Simulation summary

formula; case; method; remark; result
amorphous oxide with a metal composition of In:Ga:Zn = 1:3:2; O atom (bonded to 2 Ga and 1 Zn at 1.84 to 2.03 Å), undefected host, quenched structure no. 7; LAK on r²SCAN geometries; "such values missed their lab check; a learned potential made the glass"; oxygen-17 quadrupolar coupling C_Q 5.04 MHz
AlMe2Cl adsorbed on a free monolayer of MoSe2; coverage 0.66 per nm², intact; r²SCAN+rVV10; -; "shortest adsorbate–surface Al–Se distance 2.86 Å; largest adsorption-induced change in Al-Cl bond length 0.027 Å"
amorphous In-Ga oxide (In:Ga = 1:5); "O atom (bonded to 1 In and 2 Ga; 3.42 Å from the defect) at interstitial H (charge -1; as H on metal; nearest metals Ga at 1.6 Å, Ga at 2.6 Å, Ga at 3.1 Å, Ga at 3.2 Å and Ga at 3.3 Å)"; LAK on r²SCAN geometries; "such values missed their lab check; a learned potential made the glass; usually not the lowest form at this charge"; oxygen-17 quadrupolar coupling C_Q 6.51 MHz
amorphous Ga-Zn oxide (Ga:Zn = 1:1); "Zn atom (neighbours O at 1.88, 1.90, 2.05 and 2.23 Å; nearest metal Zn at 3.01 Å; 3.4 Å from the defect) at an O vacancy holding one H (charge 0; as H on metal; the missing O was bonded to 2 Ga and 1 Zn; nearest metals Zn at 1.8 Å, Ga at 1.9 Å, Zn at 2.5 Å, Ga at 2.8 Å and Ga at 3.3 Å)"; LAK on r²SCAN geometries; "a learned potential made the glass; this form is never the stable one in HSE06"; "local s spin magnetization inside the PAW sphere 0.002 electrons; spin-up minus spin-down p occupancy of the atom's PAW sphere 0.001 electrons; spin-up minus spin-down d occupation in the atom's PAW sphere 0.002 electrons"
β-silicon nitride; Os-for-Si substitution, total spin moment of 2 μB in the -4 charge state and 1 μB in the -5 charge state, with a metastable structure in the -4 charge state; DFT-HSE06; "one charge is never the lowest (negative U); an unsure charge correction; such energies were too low in their lab check"; "vertical transition energy for radiative electron capture, initial charge state -4 0.91 eV; E_abs for electron photoemission to the conduction band from q = -5 (vertical) 2.33 eV; vertical photoluminescence energy for hole capture at charge -5 3.43 eV; vertical photoionization energy for hole emission from charge state -4 4.86 eV"
bare Mo(110) surface; "reaction [C5H14NSi]* + GaMe3 → Me* + [C5H14NSi]GaMe2* (GaMe3 = trimethylgallium) at a full inhibitor layer of (dimethylamino)trimethylsilane (bound by SiMe3(NMe2) → SiC5H14N* + ½ H2; 2.0 per nm²), 1.54 nm² surface unit cell, gas-phase pressure of 10 Pa"; transition-state theory on r²SCAN+rVV10; "not checked against measurements; from a constrained structure, not a true saddle; the product can fall back, so it assumes a further step that takes 1 s; with estimated vibrations"; "log10 of the net rate per site in s⁻¹ at 150 °C, ignoring competing reactions -15.9; log10 of the net rate per site in s⁻¹ at 250 °C, ignoring competing reactions -15.6; log10 of the net rate per site in s⁻¹ at 350 °C, ignoring competing reactions -15.3"
an extra F atom in amorphous Ta4N5; in one cell, at the most stable site, with nearby atoms Ta 2.09, Ta 2.25, Ta 2.40 Å away, without zero-point energy; RPBE on rescaled r²SCAN geometries; "not checked against measurements; a most stable site has a host atom moved to another place, and a lower one may have been missed; a learned potential made the glass"; solution energy Es per dissolved atom at the energetically preferred site, from F2 gas -4.01 eV
otherwise adsorbate-free Si(001)-(2×1); reaction H* + H* → H2(g) (recombinative desorption) at neighbouring atoms of two dimers in one row (Si-H and Sn-H), surface supercell of 2.36 nm²; HSE06-D3(BJ)//r²SCAN+rVV10; "not checked against measurements; a state with two lone dangling bonds may have a lower, spin-polarized form"; "reaction energy with products at infinite separation 1.02 eV; pre-desorption reaction energy (to adsorbed products) 1.18 eV"
O in-diffusion at Si-terminated NbSi2(10-12); 4.9 oxygen adatoms per square nanometer (5 per cell), all left on the surface but the most weakly bound, which moves from its best surface site to its best buried site no deeper than 2.15 Å; rev-vdW-DF2 + harmonic transition-state theory; "not checked against measurements; a lower route may have been missed; the saddle leads to a state with another adatom moved"; "decimal logarithm of the rate constant k in reciprocal seconds at 200 °C -7.1; decimal logarithm of the rate constant k in reciprocal seconds at 300 °C -3.5; decimal logarithm of the rate constant k in reciprocal seconds at 400 °C -1.1"
gas-phase reaction Rh(MeCp)(chd) → Rh(cyclo[CH2CHCHCHCHCH])(MeCp) + H; chd: 1,3-cyclohexadiene; rev-vdW-DF2//PBE0-D3(BJ); not checked against measurements; ΔH_rxn at 298 K 339.9 kJ/mol
gas-phase dipolar dissociation e⁻ + CdBr → Cd⁺ + Br⁻ + e⁻; -; r²SCAN-D4//ωB97X-D3(BJ); not checked against measurements; thermodynamic energy threshold E_thr at 0 K 7.24 eV
gas-phase reaction SiH2(NEt2)2 → SiH2(NHEt)(NEt2) + C2H4; -; CCSD(T)//PBE0-D3(BJ); not checked against measurements; ΔH‡ (298 K), one step 284.7 kJ/mol
gaseous dmamp; name: 1-dimethylamino-2-methyl-2-propoxyl radical; B2GP-PLYP-D3(BJ)//ωB97X-D3(BJ); not checked against measurements; "vertical ionization potential 7.83 eV; AIE (cation rearranges) 4.52 eV; EA_vert 1.63 eV; vertical detachment energy of the anion 2.15 eV"
a-InGaZnO (In:Ga:Zn = 3:1:1) with one O atom replaced by F; threefold O site in the pristine host, with Ga at 1.83 Å and In at 2.07 and 2.20 Å; DFT-HSE06; "a learned potential made the glass; not checked against measurements; one site in one model"; "ΔE_rxn of O vacancy filling (½F2 reference, charge 0 → +1, EF = EC, negative when favored) -3.91 eV; ΔE_rxn of O vacancy filling (½F2 reference, charge +2 → +1, EF = EC, negative when favored) -4.05 eV"
free-electron attachment to gas-phase V(SH) producing the atomic vanadium anion and neutral SH; -; PBE0-D3(BJ)//ωB97X-D3(BJ); not checked against measurements; thermodynamic energy threshold E_thr at 0 K 2.83 eV
dissociation of adsorbed Al(CH3)3 into adsorbed Al(CH3)2 and CH3 on Al-terminated θ-CuAl2(001) with 2.2 preadsorbed acetylacetonate ligands per nm²; 1.83 nm² cell, acac: acetylacetonate; RPBE//rev-vdW-DF2; "this method puts whole depositions too far uphill; the surface itself rearranges; the layer rearranges into a higher form than its reference, and a lower one may exist; the layer has a lower arrangement that the search missed"; ΔE_rxn (species adsorbed separately) 0.64 eV
α-cristobalite SiO2(101) with 4.9 single silanols per nm²; "band of the O-H stretch of hydrogen-bonded OH bonded to Si (the higher in wavenumber of 2 such; one mode per cell) at the reacting site after the step O-H* + HfCp(NMe2)3 → O-Hf(C5H5)(NMe2)2* + HNMe2, 1.6 nm² cell"; r²SCAN+rVV10; the product may have lower forms; "average length of the bonds undergoing the stretching vibration 0.976 Å; Cartesian interatomic force constant along the bond 43.5 eV/Å²; hydrogen-bonded H···O separation 2.04 Å"
gaseous 2,2,6,6-tetramethyl-3,5-heptanedione (enol) (Hthd); "C atom (bonded to O and 2 C; C-O 1.25 Å, C-C 1.43 to 1.53 Å), isolated molecule"; r²SCAN on r²SCAN+rVV10 geometries; -; "ground-state QTAIM charge of C 0.80 e; Bader charge of C with the core hole (hole charge included) -0.27 e"
amorphous Al2O3 on amorphous Si3N4; at interface 1; DFT-HSE06; "one small model of the interface; this method missed its lab check"; "valence band offset, VBM of amorphous Si3N4 minus VBM of amorphous Al2O3 2.63 eV; conduction band offset, EC(a-Al2O3) − EC(a-Si3N4) -1.64 eV"
the gas-phase dissociative electron attachment e⁻ + WOCl4(C2H4) → WOCl4⁻ + C2H4; -; B2GP-PLYP-D3(BJ)//ωB97X-D3(BJ); not checked against measurements; thermodynamic energy threshold E_thr at 0 K -3.18 eV
bare monoclinic HfO2(001); ordered monolayer of the amine C4H11N (R-NH2 → RNH2*, R = butyl), 3.79 molecules per nm², 1 per cell; BEEF-vdW on rev-vdW-DF2 geometries; "this kind of calculation missed its lab check; such changes were mostly too negative"; work function shift ΔΦ on coating (vacuum-level step, excluding band bending) -2.50 eV
the gas-phase dissociative ionization e⁻ + Hf(MeCp) → Hf + MeCp⁺ + 2 e⁻; -; B2GP-PLYP-D3(BJ)//ωB97X-D3(BJ); "not checked against measurements; spin-contaminated; an atom's spin-orbit lowering may be too small; a ground state's spin is unsure"; thermodynamic energy threshold E_thr at 0 K 12.15 eV
a single B adatom on Ir(111); -; r²SCAN+rVV10; -; "shortest interatomic distance to Ir at the equilibrium adsorption site (lowest in energy) 2.00 Å; perpendicular height over the clean surface's highest atom, in the most favorable site 1.19 Å; Bader partial charge at the energetically preferred site 0.50 e; Hirshfeld spin moment (absolute value) of the adsorbed atom at its global-minimum adsorption site 0.00 μ_B; relative energy of the hcp site with respect to the fcc site -0.290 eV"
bare W(110); "reaction Ru(EtCp)2 → Ru(EtCp)* + EtCp* (Ru(EtCp)2 = bis(ethylcyclopentadienyl)ruthenium) at a full inhibitor layer of butylphosphonic acid (bound by BuPO3H2 → PC4H10O3* + ½ H2; 5.4 per nm²), 1.48 nm² cell, gas at 10 Pa"; transition-state theory on r²SCAN+rVV10; "not checked against measurements; a surface atom is drawn up, over an unknown barrier; from a constrained structure, not a true saddle; its electronic state is in doubt; the final products' energy is unknown; with estimated vibrations"; "log10 of the net rate per site in s⁻¹ at 150 °C, ignoring competing reactions -110.2; log10 of the net rate per site in s⁻¹ at 250 °C, ignoring competing reactions -89.5; log10 of the net rate per site in s⁻¹ at 350 °C, ignoring competing reactions -75.3"
θ-tantalum nitride; O-for-N substitution; RPBE; "a doubtful electronic state; not checked against measurements"; "relaxation volume ΔV_rel 0.6 Å³; dE_f/dε for biaxial strain in the (001) plane, tension positive 12 meV/%; strain derivative of the defect formation energy under uniaxial tension along [100] 4 meV/%"
bare Co(0001); "reaction [C2H3O2]* + Ru(tmm)(CO)3 → [C2H3O2]Ru(tmm)(CO)2* + CO (Ru(tmm)(CO)3 = tricarbonyl(trimethylenemethane)ruthenium) at a full inhibitor layer of acetic acid (bound by AcOH → C2H3O2* + ½ H2; 6.8 per nm²), 1.47 nm² cell, gas at 10 Pa"; transition-state theory on r²SCAN+rVV10; "not checked against measurements; the separated products may be too high; with estimated vibrations"; "kB T² d ln k_des/dT for the gaseous product at 250 °C 0.23 eV; log10 of the pre-exponential of the product desorption step in s⁻¹ at 250 °C 14.6; log10 of the first-order rate constant for desorption of the gaseous product in s⁻¹ at 250 °C 12.4"
tetragonal (P4mm) BaTiO3(001) sandwiched between RuO2-terminated SrRuO3(001) electrodes under short-circuit conditions; 17 cation planes thick, ending in BaO, cubic perovskite SrRuO3 strained to fit the film, abrupt single-domain model, with Sr in place of all the outermost cations at its top interface, polarized toward the top interface; LDA on r²SCAN+rVV10 geometries; "not checked against measurements; sensitive to spin; a band edge may be pinned at the Fermi level; sensitive to spin in the reference capacitor"; shift in the top-electrode electron injection barrier, referenced to the stoichiometric interface 0.03 eV
electron-attachment-induced fragmentation of vapor-phase W(O)H2 into W(O)H⁻ and neutral H; -; ωB97M-V//ωB97X-D3(BJ); not checked against measurements; thermodynamic energy threshold E_thr at 0 K 1.87 eV
gas-phase dissociative electron attachment e⁻ + SiEt(OMe) → SiEt + OCH3⁻; -; B2GP-PLYP-D3(BJ)//ωB97X-D3(BJ); not checked against measurements; thermodynamic energy threshold E_thr at 0 K 3.18 eV
single gas-phase pair of neutral Pd and Ir atoms; lowest-energy electronic solution found, vs. two non-interacting atoms; scalar-relativistic r²SCAN; "not checked against measurements; lacks spin-orbit coupling, which matters here"; "pair potential V(r) at r = 1.1 Å 155.3 eV; pair potential V(r) at r = 1.2 Å 96.55 eV; pair potential V(r) at r = 1.3 Å 59.98 eV; pair potential V(r) at r = 1.4 Å 36.41 eV; pair potential V(r) at r = 1.5 Å 21.49 eV; pair potential V(r) at r = 1.6 Å 12.12 eV"
hydroxyl-covered β-Ga2O3(010) (terminal OH: 5.8/nm², bridging OH: 5.8/nm²) after an uptake of 5.8 HCl/nm²; cell area 1.37 nm²; r²SCAN+rVV10; a rebuilt layer, which a real surface needn't reach; "valence band edge of the top half of the slab, referenced to the vacuum level -7.19 eV; CBM of the slab's upper half vs. vacuum -3.63 eV"
As substituting for one Ru atom at a depth of 2.1 Å in Ru(0001); -; rev-vdW-DF2; this method missed its lab check on pure metals; "reaction energy of As-for-Ru substitution by AsH3 gas, with 3/2 H2(g) and solid Ru as by-products -0.04 eV; E_seg (vs. equivalent site 4.2 Å deep, negative when this site is preferred) -0.08 eV"